Calculated properties

r2SCAN+rVV10 shifted to the HSE06 gap run on C11H8O3 (space group P-1) finished: direct-transition absorption onset at α = 1 × 10⁴ cm⁻¹ = 3.89 eV, calculated E_onset − Eg = 0.14 eV, direct-transition absorption onset at α = 10 × 10⁴ cm⁻¹ = 4.06 eV, 589 nm absorption coefficient due to k-conserving transitions = 0.00 per μm, maximum theoretical PV efficiency for a 0.5-micrometer-thick absorber (direct absorption only) = 0.1 %
r2SCAN shifted to the HSE06 gap run on Ca₅SiO₄(AsO₄)₂ (space group P2₁2₁2₁, #19) finished: direct-transition absorption onset at α = 1 × 10⁴ cm⁻¹ = 6.29 eV, calculated E_onset − Eg = 0.68 eV, direct-transition absorption onset at α = 10 × 10⁴ cm⁻¹ = 7.17 eV, 589 nm absorption coefficient due to k-conserving transitions = 0.00 per μm, maximum theoretical PV efficiency for a 0.5-micrometer-thick absorber (direct absorption only) = 0.0 %